DFT-PBEsol predicts that Fe₂Pd₆Au in Fmmm has a v_L (polycrystal) of 4.824 km/s, an isotropic aggregate V_S of 2.348 km/s and a Debye temperature Θ_D from the average sound velocity of 323.7 K.

vdW-DF3-opt2 predicts that the (101) surface of YScAg4 in P4/mmm (10.0 Å film) has a density of states within about 0.2 eV of the Fermi energy of 0.576 states/eV per atom.

PET-OMat-S (machine-learned potential) gives Bi substituting for Mg (site 1 of 3) in Mg3CdZn4S8 in P3m1 (1 in 9) a substitution energy E_sub of 3.84 eV.

HISS predicts that MgSc₆Sn in P6̄m2 has a volume per atom of 23.8 Å³/atom.

DFT-r2SCAN predicts that a (110)-oriented surface of wurtzite-derived Mg₂SbN₃ (film thickness 15.4 Å) has an EA of 4.05 eV.

SCAN+rVV10 gives SrCaZnP₂ in Cmc2₁ (remark: doubtful: it includes the strain energy of another functional's geometry) a ΔE_f of -1.14 eV atom⁻¹.

AM05 gives Sr₂AgGa in P4/mmm (remark: doubtful) a mean carrier speed at the Fermi energy of 4.076 10⁵ m/s.

DFT-r2SCAN gives the neutral point defect Sᵢ in Sc₆S₅ in C2/m (periodic cell with 33 atoms) a density of states within about 0.4 eV of the Fermi energy of 0.514 states/eV per atom.